{"compound": "an As dangling bond (backed by one As, one Ga and one In) with added F near the interface of Al2O3 on As-terminated In0.5Ga0.5As(001)", "system": "1.3 Å into the In0.5Ga0.5As from interface 2, the lower As-terminated (001) face of In0.5Ga0.5As against Al2O3", "method": "HSE06", "remark": "one site in one model; the site was built around H, so may be tight; a lower structure may be missing; the passivant doesn't stay bonded at the defect; the defect moves or rebonds away from this site; not checked against measurements", "binding energy (positive if bound) relative to interstitial F 8.6 Å into the In0.5Ga0.5As (Fermi level at the VBM of In0.5Ga0.5As) [eV]": 1.26, "binding energy (positive if bound) relative to interstitial F 8.6 Å into the In0.5Ga0.5As (Fermi level at mid-gap of In0.5Ga0.5As) [eV]": 1.13, "binding energy (positive if bound) relative to interstitial F 8.6 Å into the In0.5Ga0.5As (Fermi level at the CBM of In0.5Ga0.5As) [eV]": 1.12}